* HfO2 (space group Pca21), Mg on Hf's site next to Ta on Hf's site, charge -2, spin 1/2, about C1 symmetry, nucleus: O with 2 Hf at 2.04 to 2.11 Å and 1 Ta at 2.13 Å, 2.13 Å from the atom with the most spin: DD-PBE0 on HSE06 geometries (remark: the electron may be partly the host's own) ¹⁷O isotropic hyperfine coupling constant -2.34 MHz, ¹⁷O dipolar hyperfine coupling T (A∥ = a$_{iso}$ + 2T) -3.57 MHz, ¹⁷O quadrupole coupling constant 2.32 MHz, net spin within the atom's Voronoi cell 0.042 electrons
* alpha-Al$_{2}$O$_{3}$, Ir at an interstitial site, charge +2, spin 1/2, about Ci symmetry, nucleus: O with 4 Al at 1.85 to 1.99 Å, 4.68 Å from the atom with the most spin, mean of 2 alike: r2SCAN on HSE06 geometries (remark: in a test radical the isotropic part was over 25% off the all-electron value) ¹⁷O isotropic hyperfine coupling constant -6.09 MHz, ¹⁷O dipolar hyperfine coupling T (A∥ = a$_{iso}$ + 2T) -1.02 MHz
* monoclinic ZrO$_{2}$, Y-C pair (Y$_{\mathrm{Zr}}$–C$_{\mathrm{O}}$), charge 0, spin 1/2, on the O site with 3 Zr at a mean 2.09 Å, about C1 symmetry, nucleus: O with 3 Zr at 2.07 to 2.10 Å, 2.77 Å from the atom with the most spin: r2SCAN on HSE06 geometries (remark: in a test radical the isotropic part was over 25% off the all-electron value) ¹⁷O isotropic hyperfine coupling constant -14.3 MHz, ¹⁷O dipolar hyperfine coupling T (A∥ = a$_{iso}$ + 2T) -4.55 MHz
* wurtzite ZnO (space group P6$_{3}$mc), Ni on the Zn site, charge 0, spin 1, about Cs symmetry, nucleus: O with 3 Zn at 1.96 to 1.97 Å and 1 Ni at 1.99 Å, 1.99 Å from the atom with the most spin: DD-PBE0 on HSE06 geometries (remark: rough, as it's sensitive to the k-mesh) ¹⁷O isotropic hyperfine coupling constant -1.20 MHz, ¹⁷O dipolar hyperfine coupling T (A∥ = a$_{iso}$ + 2T) 1.20 MHz
* hexagonal La$_{2}$O$_{3}$, O-Al pair (O$_{\mathrm{i}}$–Al$_{\mathrm{La}}$), charge +1, spin 1/2, about C1 symmetry, nucleus: O with 1 Al at 1.83 Å and 3 La at 2.49 to 2.58 Å, 2.4 Å from the atom with the most spin: HSE06 ¹⁷O isotropic hyperfine coupling constant -23.4 MHz, ¹⁷O dipolar hyperfine coupling T (A∥ = a$_{iso}$ + 2T) -18.3 MHz, ¹⁷O quadrupole coupling constant -1.50 MHz, EFG asymmetry parameter η 0.67, net spin within the atom's Voronoi cell 0.107 electrons, N$_{s}$↑ − N$_{s}$↓ in the atom's PAW sphere 0.004 electrons
* HfSiO$_{4}$ (space group I4$_{1}$/amd), Ti-P pair (Ti$_{\mathrm{Hf}}$–P$_{\mathrm{Si}}$), charge -1, spin 1, about Cs symmetry, nucleus: O with 1 P at 1.51 Å and 1 Hf at 2.13 Å, 2.73 Å from the atom with the most spin: r2SCAN on HSE06 geometries (remark: in a test radical the isotropic part was over 25% off the all-electron value) ¹⁷O isotropic hyperfine coupling constant -16.1 MHz, ¹⁷O dipolar hyperfine coupling T (A∥ = a$_{iso}$ + 2T) -1.15 MHz
* cubic Y2O3 (space group Ia-3), Ca on Y's site next to Si on Y's site, charge -1, spin 1/2, on the Y site with 6 O at a mean 2.28 Å and the Y site with 6 O at a mean 2.28 Å, about C1 symmetry, nucleus: O with 4 Y at 2.21 to 2.30 Å, 4.18 Å from the atom with the most spin: PBEsol on HSE06 geometries (remark: this charge is never the stable one) ¹⁷O isotropic hyperfine coupling constant -12.7 MHz, ¹⁷O dipolar hyperfine coupling T (A∥ = a$_{iso}$ + 2T) -2.14 MHz, net spin within the atom's Voronoi cell 0.053 electrons
* ordered Hf$_{0.5}$Zr$_{0.5}$O$_{2}$ (space group Pc), vacancy-Y pair (V$_{\mathrm{O}}$–Y$_{\mathrm{Zr}}$), polar orthorhombic phase, Hf and Zr in alternate (001) planes, charge +2, spin 1/2, on the O site with 1 Hf and 2 Zr at a mean 2.11 Å, about C1 symmetry, nucleus: O with 2 Hf at 2.06 to 2.34 Å, 1 Zr at 2.18 Å and 1 O at 2.30 Å, 2.3 Å from the atom with the most spin: DD-PBE0 on HSE06 geometries ¹⁷O isotropic hyperfine coupling constant -42.5 MHz, ¹⁷O dipolar hyperfine coupling T (A∥ = a$_{iso}$ + 2T) -61.5 MHz, ¹⁷O quadrupole coupling constant -6.12 MHz, net spin within the atom's Voronoi cell 0.381 electrons
* beta-Ga$_{2}$O$_{3}$ (space group C2/m), N-Ge pair (N$_{\mathrm{O}}$–Ge$_{\mathrm{Ga}}$), charge +1, spin 1/2, on the Ga site with 4 O at a mean 1.84 Å and the O site with 3 Ga at a mean 1.87 Å, about C1 symmetry, nucleus: O with 3 Ga at 1.85 to 1.95 Å, 2.66 Å from the atom with the most spin: HSE06 ¹⁷O isotropic hyperfine coupling constant -22.0 MHz, ¹⁷O dipolar hyperfine coupling T (A∥ = a$_{iso}$ + 2T) -11.1 MHz, ¹⁷O quadrupole coupling constant 5.25 MHz, EFG asymmetry parameter η 0.08, net spin within the atom's Voronoi cell 0.062 electrons, N$_{s}$↑ − N$_{s}$↓ in the atom's PAW sphere 0.003 electrons
* tetragonal GeO$_{2}$, Rh on the Ge site, charge +1, spin 1, about D2h symmetry, nucleus: O with 3 Ge at 1.88 to 1.90 Å, 3.92 Å from the atom with the most spin, mean of 8 alike: PBEsol on HSE06 geometries ¹⁷O isotropic hyperfine coupling constant -0.53 MHz, ¹⁷O dipolar hyperfine coupling T (A∥ = a$_{iso}$ + 2T) -0.85 MHz, ¹⁷O quadrupole coupling constant 7.71 MHz, net spin within the atom's Voronoi cell 0.009 electrons
* MgO (space group Fm$\bar{3}$m), vacancy-F pair (V$_{\mathrm{Mg}}$–F$_{\mathrm{O}}$), charge 0, spin 1/2, about C4v symmetry, nucleus: O with 6 Mg at 2.08 to 2.14 Å, 2.94 Å from the atom with the most spin, mean of 4 alike: r2SCAN on HSE06 geometries (remark: HSE06, which gave the structure, may spread the hole too far; in a test radical the isotropic part was over 25% off the all-electron value) ¹⁷O isotropic hyperfine coupling constant -3.82 MHz, ¹⁷O dipolar hyperfine coupling T (A∥ = a$_{iso}$ + 2T) -5.93 MHz
* bixbyite In$_{2}$O$_{3}$, Zr-Zn pair (Zr$_{\mathrm{In}}$–Zn$_{\mathrm{In}}$), charge +1, spin 1/2, on the In site with 6 O at a mean 2.19 Å and the In site with 6 O at a mean 2.19 Å, about C1 symmetry, nucleus: O with 4 In at 2.15 to 2.27 Å, 2.66 Å from the atom with the most spin: r2SCAN on HSE06 geometries (remark: in a test radical the isotropic part was over 25% off the all-electron value) ¹⁷O isotropic hyperfine coupling constant -17.7 MHz, ¹⁷O dipolar hyperfine coupling T (A∥ = a$_{iso}$ + 2T) -19.4 MHz
* tetragonal SrTiO$_{3}$, Cr on the Ti site, charge +1, spin 1/2, about C1 symmetry, nucleus: O with 1 Cr at 1.75 Å, 1 Ti at 2.28 Å and 3 Sr at 2.63 to 2.82 Å, 1.75 Å from the atom with the most spin: r2SCAN on HSE06 geometries (remark: some of the distortion may be the host's own; in a test radical the isotropic part was over 25% off the all-electron value) ¹⁷O isotropic hyperfine coupling constant 8.23 MHz, ¹⁷O dipolar hyperfine coupling T (A∥ = a$_{iso}$ + 2T) -4.13 MHz
* α-quartz SiO$_{2}$, S-F pair (S$_{\mathrm{O}}$–F$_{\mathrm{O}}$), charge 0, spin 1/2, about C1 symmetry, nucleus: O with 2 Si at 1.61 to 1.62 Å, 1.62 Å from the atom with the most spin: DD-PBE0 on HSE06 geometries (remark: this charge is never the stable one) ¹⁷O isotropic hyperfine coupling constant -66.8 MHz, ¹⁷O dipolar hyperfine coupling T (A∥ = a$_{iso}$ + 2T) -10.7 MHz, ¹⁷O quadrupole coupling constant -5.48 MHz, net spin within the atom's Voronoi cell 0.067 electrons
* rutile TiO$_{2}$ (space group P4$_{2}$/mnm), Ru on the Ti site, charge +3, spin 1/2, about Cs symmetry, nucleus: O with 1 Ru at 1.84 Å and 2 Ti at 2.11 to 2.14 Å, 1.84 Å from the atom with the most spin, mean of 4 alike: PBEsol on HSE06 geometries ¹⁷O isotropic hyperfine coupling constant -0.77 MHz, ¹⁷O dipolar hyperfine coupling T (A∥ = a$_{iso}$ + 2T) -14.4 MHz, ¹⁷O quadrupole coupling constant -3.08 MHz, net spin within the atom's Voronoi cell 0.080 electrons
* tetragonal rutile SnO$_{2}$, N-Al pair (N$_{\mathrm{O}}$–Al$_{\mathrm{Sn}}$), charge -1, spin 1/2, about C2v symmetry, nucleus: O with 3 Sn at 2.06 to 2.08 Å, 2.99 Å from the atom with the most spin, mean of 4 alike: HSE06 ¹⁷O isotropic hyperfine coupling constant -2.25 MHz, ¹⁷O dipolar hyperfine coupling T (A∥ = a$_{iso}$ + 2T) -1.95 MHz, ¹⁷O quadrupole coupling constant 6.52 MHz, EFG asymmetry parameter η 0.05, net spin within the atom's Voronoi cell 0.010 electrons, site-projected net spin of p character (PAW sphere) 0.007 electrons